Compound & Space group & System & Method & Remark & Result \\
\hline
BaSrPtO$_3$ & C2/m & O-site Cl (site 2 of 3), 1/18 substitution & DFT-r2SCAN & - & lattice parameter a 13.67 Å; b lattice parameter 4.103 Å; c-axis lattice parameter 7.545 Å; mean dopant–nearest-neighbour distance 2.348 Å; per-atom volume change ΔV/V$_0$ 3.022 % \\
MgCd$_3$SeTe$_3$ & Amm2 & Se-site Br, 1/4 substitution & DFT-r2SCAN & - & substitution energy E$_{sub}$ 0.82 eV \\
Sn$_5$Ge$_4$Si$_3$ & P3m1 & Si-site Bi (next to 3 Ge and 1 Sn), 1/9 substitution & DFT-PBEsol & doubtful & total magnetic moment per cell 0.284 μB; maximum atom-resolved spin moment 0.008 μB \\
TaMo$_2$Se$_4$S$_2$ & Cm & - & MACE-MPA-0 (machine-learned potential) & doubtful: it includes the strain energy of another functional's geometry & formation energy referenced to the Cm phases of TaMo$_2$Se$_6$ and TaMo$_2$S$_6$ -8.893 meV/atom \\
Ta$_6$PdPt & Pm$\bar{3}$ & - & mBEEF & - & formation energy referenced to the Pm$\bar{3}$n phases of Ta$_3$Pt and Ta$_3$Pd -3.056 meV/atom \\
Rb$_2$TiBr$_2$Cl$_4$ & I4/mmm & - & DFT-r2SCAN & - & Θ$_D$ (elastic) 166.0 K \\
Mg$_5$ZnGa$_6$(001) & Immm & thickness t = 12.7 Å & DFT (LDA) & doubtful & DOS within ~0.2 eV of E$_F$ 0.355 states/eV per atom \\
Fr$_2$ZnTe$_2$ & C2/c & neutral H at an interstitial site, 30 atoms per supercell, pure elements as reference & DFT-HSE06 & - & defect formation enthalpy ΔH$_f$ 2.13 eV \\
Cu$_2$Al$_5$ & - & slab cut parallel to the (101) plane, around 8 angstroms thick, outermost copper swapped out for nickel & PBEsol+DMFT & - & largest persistent d-electron local moment in the paramagnet 0.084 μB; largest unscreened (instantaneous) d-shell local moment 0.940 μB; quasiparticle mass enhancement 1/Z 1.094 \\
SrLaCu$_2$As$_2$ & P$\bar{3}$m1 & - & DFT-PBEsol & without LO-TO splitting & highest phonon wavenumber at q = 0 (without LO–TO splitting) 229 cm⁻¹ \\
TlCdInBr$_6$ & P312 & - & SG4 & doubtful: it includes the strain energy of another functional's geometry & formation energy -0.89 eV atom⁻¹ \\
V$_2$MoSe$_6$ & P$\bar{1}$ & Mo-site Ta, 1/4 substitution & SOGGA & - & DOS within ~0.4 eV of E$_F$ 0.494 states/eV per atom \\
MnLa$_2$MgC & P4/mmm & substitutional N impurity at the C site, 1 in 6 & BEEF-vdW & - & DOS within ~0.4 eV of E$_F$ 0.875 states/eV per atom; spin polarisation in the vicinity of the Fermi level -13.85 %; total magnetic moment per cell 11.65 μB; maximum atom-resolved spin moment 2.921 μB \\
La$_3$ZnN & R$\bar{3}$c & - & SevenNet-l3i5 (machine-learned potential) & - & V/N 26.1 Å3/atom \\
Ba2Pd6CuP & R-3m & - & DFT-PBEsol & - & lowest optical phonon frequency at Γ (imaginary shown as negative) 26.97 cm⁻¹ \\
Co2PtNi8 & C2/m & - & vdW-DF-C09 & - & net magnetization 0.79 μB per atom \\